- (001) SnF4, top Sn atom (originally bonded to 6 F) carrying 4 hfac (the surface has 4 F fewer), 1.65 nm² cell: r²SCAN+rVV10 (remark: a state may be metastable) Bader atomic charge of Sn 2.69 e, total ligand charge by Bader partitioning -2.62 e, displacement of the Sn atom away from the surface 4.68 Å, residual coordination number of the Sn atom to the surface 0.0
- YAl3N4 (space group Cm), Sn on Al's site, an ordered alloy, on the 2a site with 4 N neighbours at a mean 1.96 Å: DFT-r2SCAN (remark: this charge state isn't settled) Bader charge of the Sn atom in charge state +1 1.92 e, Bader charge of the Sn atom in charge state -1 0.99 e
- zinc-blende InP (space group F-43m), Sn on In's site: r²SCAN+rVV10 Bader charge of the Sn atom in charge state +1 1.08 e
- fluorinated rutile SnO2(110) (9.3 F/nm²), top Sn atom (originally bonded to 5 O and 1 F) carrying 1 acac (the surface has 1 F fewer), 1.29 nm² cell: r²SCAN+rVV10 (remark: sensitive to the slab's thickness) Bader atomic charge of Sn 2.64 e, total ligand charge by Bader partitioning -0.51 e, displacement of the Sn atom away from the surface -0.02 Å, shortest bond distance from the Sn atom to the surface 2.06 Å, residual coordination number of the Sn atom to the surface 5
- cubic aluminum phosphide, tin dopant on a phosphorus site (Sn(P)): DFT-r2SCAN (remark: this charge state isn't settled) Bader charge of the Sn atom in charge state +2 -0.86 e, Bader charge of the Sn atom in charge state +1 -1.28 e
- ordered Ga0.125Al0.875N (space group Cm), tin dopant on an aluminum site (Sn(Al)), an ordered alloy, on the 4b site with 4 N neighbours at a mean 1.89 Å: DFT-r2SCAN (remark: this charge state isn't settled) Bader charge of the Sn atom in charge state +1 2.06 e, Bader charge of the Sn atom in charge state -1 1.08 e
- cadmium telluride, tin dopant on a tellurium site (Sn(Te)): r²SCAN+rVV10 Bader charge of the Sn atom in charge state +2 0.47 e, Bader charge of the Sn atom in charge state -2 -0.22 e
- Sn on W's site in free-standing monolayer 2H-WSe2: DFT-HSE06 (remark: such sites, shapes and spins missed their lab check) net Bader charge of Sn in the -1 charge state 1.40 e, net spin magnetic moment (q = -2) 0.0 μ_B, nearest-neighbor Sn–Se distance in charge state -2 2.64 Å, net Bader charge of Sn in the -2 charge state 1.43 e
- orthorhombic yttrium fluoride, tin dopant on an yttrium site (Sn(Y)): DFT-r2SCAN Bader charge of the Sn atom in charge state +1 2.87 e, Bader charge of the Sn atom in charge state -1 1.71 e, Bader charge of the Sn atom in charge state -2 1.06 e, Bader charge of the Sn atom in charge state -3 0.65 e